First-principles data

Fe4OTe5 (Pmc2_1)
functional: DFT-r2SCAN
B_0: 17 GPa

Sn3AlBa (P-6m2)
functional: DFT-r2SCAN
E_form: -0.3 eV atom⁻¹

Mg2NBr (R-3m)
functional: DFT-r2SCAN
energy of the chalcopyrite polymorph relative to this structure: 36 meV per atom

arsenious oxide (P-42_1c)
functional: evGW0
calculated energy gap: 6.2 eV
measured: As2O3 (phase not stated): band gap = 4.0 eV

FePdSnGeS4 (Pc)
functional: r²SCAN+rVV10
calculated energy gap: 0.7 eV

Co9B (Cmcm), (061) surface
functional: DFT-r2SCAN
specific surface energy: 2.7 J m-2

MnHfLiH6 (F-43m)
functional: DFT-r2SCAN
ρ_calc: 6.58 g cm⁻³
E_compound − E_competing phases: -78 meV per atom
atomization energy per atom: 3.22 eV atom⁻¹

IrTi3Sc2O12 (P2)
functional: r²SCAN+U
site magnetic moment (max.): 1.01 μB
μ_0M_s: 0.00 T
ferromagnetic stabilization energy relative to the lowest competing magnetic order: -55 meV per magnetic atom

ScZrPt6 (R-3m)
functional: the RPA on formation and cohesion (on r²SCAN's orbitals)
remark: from hcp Zr
ACFDT-RPA formation energy: -1.12 eV atom⁻¹

TiRhYO5 (Pbam)
functional: DFT-r2SCAN
E_form: -2.8 eV atom⁻¹

Rb2KZrSeClF4 (P4mm)
functional: DFT-HSE06
calculated direct band gap: 4.88 eV
calculated electronic band gap E_g with SOC included: 4.74 eV

Co7BeSi3 (R3m), (01-18) surface
functional: DFT-PBEsol
specific surface energy: 2.4 J m-2

Ti3GaN4 (R3m)
functional: DFT-r2SCAN
ρ_calc: 5.60 g cm⁻³
E_compound − E_competing phases: 113 meV per atom
atomization energy per atom: 6.01 eV atom⁻¹
electronic DOS g(E_F): 0.24 per eV per atom

NbGaSbO5 (P2_1/c)
functional: r²SCAN+rVV10
cell volume per atom: 13 Å³/atom

NdFeTe3 (Pmc21)
functional: r²SCAN+rVV10
E_form: -0.8 eV atom⁻¹

wurtzite-derived beryllium silicon nitride
functional: DFT-r2SCAN
B_0: 236 GPa